First-principles data

Crystal; Space group; System; Method; dNN(Mg), bulk, q = -1 [angstrom]; Löwdin atomic charge on Mg in the bulk (q = -1) [e]; Hirshfeld moment on the Mg atom in the bulk crystal (q = -1) [μB]
cubic Si; Fd-3m; substitutional Mg on the Si site at the 90° Shockley partial dislocation, Burgers vector 1/6⟨112⟩, line along ⟨110⟩, glide plane (111), core structure: glide set, with the single-period reconstruction, one defect per 15.4 Å of line; r2SCAN; 2.51; 1.37; 0.10